Computed values

crystal & space group & method & result \\
\hline
Hf$_5$MnRu$_4$ & P4/mmm, #123 & r2SCAN & field gradient Vzz (Mn) 1.24 ×10²¹ V/m²; field gradient's asymmetry (Mn) 0.00; quadrupole coupling size (Mn) 9.88 MHz; highest NQR line (Mn) 2.97 MHz \\
RbYPuCl$_6$ & P$\bar{3}$1c, #163 & r2SCAN+U & field gradient Vzz (Cl) -3.23 ×10²¹ V/m²; field gradient's asymmetry (Cl) 0.72; quadrupole coupling size (Cl) 6.39 MHz; highest NQR line (Cl) 3.46 MHz \\
Ca$_2$CoGa$_4$Ge$_2$ & I4/mmm, #139 & r2SCAN & field gradient Vzz (Ca) 0.82 ×10²¹ V/m²; field gradient's asymmetry (Ca) 0.00; quadrupole coupling size (Ca) 0.813 MHz; highest NQR line (Ca) 0.174 MHz; field gradient Vzz (Co) -0.60 ×10²¹ V/m²; field gradient's asymmetry (Co) 0.00 \\
WPd$_2$Cu & P4/mmm, #123 & r2SCAN & field gradient Vzz (W) 2.89 ×10²¹ V/m²; field gradient's asymmetry (W) 0.00; field gradient Vzz (Pd) 0.09 ×10²¹ V/m²; field gradient's asymmetry (Pd) 0.00; quadrupole coupling size (Pd) 1.46 MHz; highest NQR line (Pd) 0.438 MHz \\
Cs$_3$Ag$_2$YF$_9$ & P$\bar{3}$m1, #164 & r2SCAN & field gradient Vzz (Ag) -0.35 ×10²¹ V/m²; field gradient's asymmetry (Ag) 0.00; field gradient Vzz (Y) -0.03 ×10²¹ V/m² \\
ZnTaNbO$_6$ & P2$_1$2$_1$2, #18 & r2SCAN & field gradient Vzz (Ta) 17.0 ×10²¹ V/m²; field gradient's asymmetry (Ta) 0.45; quadrupole coupling size (Ta) 1299 MHz; highest NQR line (Ta) 273 MHz; field gradient Vzz (Nb) 7.39 ×10²¹ V/m²; field gradient's asymmetry (Nb) 0.31 \\
Cu$_2$TiSe$_3$ & C2/m, #12 & r2SCAN & field gradient Vzz (Ti) -3.26 ×10²¹ V/m²; field gradient's asymmetry (Ti) 0.25; quadrupole coupling size (Ti) 19.5 MHz; highest NQR line (Ti) 4.15 MHz \\
NaLaNb$_4$O$_{12}$ & I4/mmm, #139 & r2SCAN & field gradient Vzz (Na) 0.035 ×10²¹ V/m²; field gradient's asymmetry (Na) 0.00; quadrupole coupling size (Na) 0.089 MHz; highest NQR line (Na) 0.044 MHz; field gradient Vzz (La) -1.57 ×10²¹ V/m²; field gradient's asymmetry (La) 0.00 \\
Sc$_5$MgCu$_4$ & P4/mmm, #123 & r2SCAN & field gradient Vzz (Mg) -0.58 ×10²¹ V/m²; field gradient's asymmetry (Mg) 0.00; quadrupole coupling size (Mg) 2.81 MHz; highest NQR line (Mg) 0.842 MHz \\
La$_4$GaTe$_2$Se & P2/m, #10 & r2SCAN+rVV10 & field gradient Vzz (Ga) 1.34 ×10²¹ V/m²; field gradient's asymmetry (Ga) 0.60; quadrupole coupling size (Ga) 5.53 MHz; highest NQR line (Ga) 2.93 MHz; field gradient Vzz (Se) -2.09 ×10²¹ V/m²; field gradient's asymmetry (Se) 0.01 \\
ScZrS$_2$ & R3m, #160 & r2SCAN & field gradient Vzz (Sc) -1.54 ×10²¹ V/m²; field gradient's asymmetry (Sc) 0.00; quadrupole coupling size (Sc) 8.18 MHz; highest NQR line (Sc) 1.75 MHz; field gradient Vzz (Zr) 0.83 ×10²¹ V/m²; field gradient's asymmetry (Zr) 0.00 \\
RaSrMgSb2 & Cmc21 & r2SCAN+rVV10 & field gradient Vzz (Mg) -0.74 ×10²¹ V/m²; field gradient's asymmetry (Mg) 0.93; quadrupole coupling size (Mg) 3.57 MHz; highest NQR line (Mg) 0.954 MHz \\
Mg$_4$MnB$_{10}$ & P6/mmm, #191 & r2SCAN & field gradient Vzz (Mn) 2.25 ×10²¹ V/m²; field gradient's asymmetry (Mn) 0.00; quadrupole coupling size (Mn) 18.0 MHz; highest NQR line (Mn) 5.39 MHz \\
C16H16N4O6S2 & P-1 & r2SCAN+rVV10 & field gradient Vzz (S) 1.02 ×10²¹ V/m²; field gradient's asymmetry (S) 0.82; quadrupole coupling size (S) 1.71 MHz; highest NQR line (S) 0.944 MHz \\
Ra(H2PO2)2 & Ccce & r2SCAN+rVV10 & field gradient Vzz (P) -0.64 ×10²¹ V/m²; field gradient's asymmetry (P) 0.56; field gradient Vzz (O) 7.71 ×10²¹ V/m²; field gradient's asymmetry (O) 0.09; quadrupole coupling size (O) 4.77 MHz; highest NQR line (O) 1.43 MHz \\
CsKCdI$_4$ & P2$_1$/m, #11 & r2SCAN+rVV10 & field gradient Vzz (Cs) -3.08 ×10²¹ V/m²; field gradient's asymmetry (Cs) 0.55; quadrupole coupling size (Cs) 0.256 MHz; highest NQR line (Cs) 0.053 MHz; field gradient Vzz (K) -0.80 ×10²¹ V/m²; field gradient's asymmetry (K) 0.62 \\
PtCuAu & Cmcm, #63 & r2SCAN & field gradient Vzz (Cu) -0.60 ×10²¹ V/m²; field gradient's asymmetry (Cu) 0.69; quadrupole coupling size (Cu) 3.22 MHz; highest NQR line (Cu) 1.73 MHz \\
Ra$_2$CaReO$_6$ & Fm$\bar{3}$m, #225 & r2SCAN & field gradient Vzz (Ra) 0.00 ×10²¹ V/m²; field gradient Vzz (Ca) 0.00 ×10²¹ V/m²; field gradient Vzz (Re) 0.00 ×10²¹ V/m²; field gradient Vzz (O) 1.83 ×10²¹ V/m²; field gradient's asymmetry (O) 0.00; quadrupole coupling size (O) 1.13 MHz \\
C$_{18}$H$_{15}$IO & P2$_1$, #4 & r2SCAN+rVV10 & field gradient Vzz (O) -18.9 ×10²¹ V/m²; field gradient's asymmetry (O) 0.92; quadrupole coupling size (O) 11.7 MHz; highest NQR line (O) 3.13 MHz; field gradient Vzz (I) 107 ×10²¹ V/m²; field gradient's asymmetry (I) 0.04 \\
Ag$_5$GaSn & C2/c, #15 & r2SCAN & field gradient Vzz (Ga) 9.32 ×10²¹ V/m²; field gradient's asymmetry (Ga) 0.14; quadrupole coupling size (Ga) 38.5 MHz; highest NQR line (Ga) 19.3 MHz; field gradient Vzz (Sn) 12.1 ×10²¹ V/m²; field gradient's asymmetry (Sn) 0.49 \\
LaNiO$_3$ & I4/mcm, #140 & r2SCAN+U & field gradient Vzz (La) -10.4 ×10²¹ V/m²; field gradient's asymmetry (La) 0.00; quadrupole coupling size (La) 51.9 MHz; highest NQR line (La) 11.1 MHz \\
Zr$_5$AgIn$_4$ & P4/mmm, #123 & r2SCAN & field gradient Vzz (Ag) -3.54 ×10²¹ V/m²; field gradient's asymmetry (Ag) 0.00 \\
AgCuS & Pnma, #62 & r2SCAN & field gradient Vzz (S) 3.98 ×10²¹ V/m²; field gradient's asymmetry (S) 0.64; quadrupole coupling size (S) 6.68 MHz; highest NQR line (S) 3.56 MHz \\
EuCl$_2$F & C2/c, #15 & r2SCAN & field gradient Vzz (Cl) -6.84 ×10²¹ V/m²; field gradient's asymmetry (Cl) 0.25; quadrupole coupling size (Cl) 13.5 MHz; highest NQR line (Cl) 6.82 MHz; field gradient Vzz (F) 4.62 ×10²¹ V/m²; field gradient's asymmetry (F) 0.02 \\
NbWSi & Pnma & r2SCAN & field gradient Vzz (Nb) 2.84 ×10²¹ V/m²; field gradient's asymmetry (Nb) 0.40; quadrupole coupling size (Nb) 22.0 MHz; highest NQR line (Nb) 3.61 MHz; field gradient Vzz (W) -15.9 ×10²¹ V/m²; field gradient's asymmetry (W) 0.34 \\
Gd$_3$FeGaS$_7$ & P6$_3$, #173 & r2SCAN & field gradient Vzz (Ga) -0.36 ×10²¹ V/m²; field gradient's asymmetry (Ga) 0.08; quadrupole coupling size (Ga) 1.48 MHz; highest NQR line (Ga) 0.740 MHz \\
Sn4S5 & I4/m & r2SCAN+rVV10 & field gradient Vzz (Sn) 3.18 ×10²¹ V/m²; field gradient's asymmetry (Sn) 0.62 \\
HoRuB2 & Pnma & r2SCAN & field gradient Vzz (Ru) 6.38 ×10²¹ V/m²; field gradient's asymmetry (Ru) 0.79; quadrupole coupling size (Ru) 70.9 MHz; highest NQR line (Ru) 19.4 MHz; field gradient Vzz (B) 0.31 ×10²¹ V/m²; field gradient's asymmetry (B) 0.81 \\
YAg$_2$Zn$_3$ & P6/mmm, #191 & r2SCAN & field gradient Vzz (Y) 4.68 ×10²¹ V/m²; field gradient's asymmetry (Y) 0.00; field gradient Vzz (Ag) -5.29 ×10²¹ V/m²; field gradient's asymmetry (Ag) 0.00; field gradient Vzz (Zn) -3.14 ×10²¹ V/m²; field gradient's asymmetry (Zn) 0.68 \\
Y6GaSb2 & P-62m & r2SCAN+rVV10 & field gradient Vzz (Ga) -7.72 ×10²¹ V/m²; field gradient's asymmetry (Ga) 0.00; quadrupole coupling size (Ga) 31.9 MHz; highest NQR line (Ga) 16.0 MHz; field gradient Vzz (Sb) 0.41 ×10²¹ V/m²; field gradient's asymmetry (Sb) 0.00 \\
LaMgPtZn$_2$ & Imm2, #44 & r2SCAN & field gradient Vzz (La) 8.34 ×10²¹ V/m²; field gradient's asymmetry (La) 0.33; quadrupole coupling size (La) 41.5 MHz; highest NQR line (La) 8.80 MHz; field gradient Vzz (Mg) -0.87 ×10²¹ V/m²; field gradient's asymmetry (Mg) 0.88 \\
CsGaZrBr$_6$ & P$\bar{3}$1c, #163 & r2SCAN+rVV10 & field gradient Vzz (Cs) -2.67 ×10²¹ V/m²; field gradient's asymmetry (Cs) 0.00; quadrupole coupling size (Cs) 0.222 MHz; highest NQR line (Cs) 0.048 MHz; field gradient Vzz (Ga) 0.65 ×10²¹ V/m²; field gradient's asymmetry (Ga) 0.00 \\